Calculated properties

With r2SCAN, we obtain for Pt incorporated on the Pd sublattice (PtPd) (4-fold site) in palladium silicide (Pd₂Si) in P31m (1 of 18 replaced) a substitution energy of -0.19 eV.

Calculations on RhPbBaGe₂ in Fmm2 with revTPSS yield a computed bandgap energy of 0.00 eV.